First-principles data

Task: estimate the DFT-r2SCAN result for MgZnO2 (Pmc21) with 6.25% of the Zn sites occupied by Mo (1.3×10²¹ cm⁻³) (ordered alloy, periodic array of neutral dopants, at the undoped r2SCAN lattice, site symmetry 1) (remark: the same calculation in HSE06 missed its lab check; another form is close in energy, and other methods may prefer it; dopant states pin the Fermi level, so the carrier count is an estimate).
Answer: SOC-induced change in the optical effective mass (undoped host, rigid-band approximation, same electron concentration) 0.0 %